Simulation summary

At the PBEsol level, BeSiSb$_{2}$ (space group #122) shows a bulk modulus of 62 GPa.

According to r²SCAN, a slab model of the (101) surface of CaCl$_{2}$ (thickness ~14 Å, Br replacing the outermost Cl atoms) has a conduction band minimum below the vacuum level of 2.1 eV.